Computed values

Q: What does r²SCAN give for MgNi2B2 (I4/mmm)?
A: The C$_{33}$ is 334.1 GPa, the C$_{44}$ is 99.89 GPa, the Poisson's ratio (Voigt–Reuss–Hill average) is 0.293, the longitudinal acoustic velocity (polycrystalline average) is 7.593 km s⁻¹, the transverse acoustic velocity v$_T$ in polycrystalline form is 4.111 km s⁻¹ and the Debye temperature from elastic wave velocities is 638.6 K.

Task: estimate the HSE12 result for AuAl$_3$In$_2$Se$_8$ (P$\bar{4}$).
Answer: computed band gap E$_g$ 1.71 eV